At the B3LYP-D4/C-PCM with no outer waters level, the aqueous species In(OH)4⁻ (tetrahedral, S = 0) shows an oxygen–hydrogen bond length for the most positive hydrogen of 0.969 angstrom, a ZPE correction of 126.4 kJ/mol, a harmonic vibrational frequency for symmetric stretching of the bonds to indium of 500 cm-1 and a number of atoms coordinated to In of 4.
According to optB88-vdW//rev-vdW-DF2, the H-transfer step from adsorbed HCO to the Pt(111) surface, HCO* → CO* + H* (remark: the same calculation in rev-vdW-DF2 missed its lab check) has an activation barrier relative to the adsorbed reactant of 0.32 eV.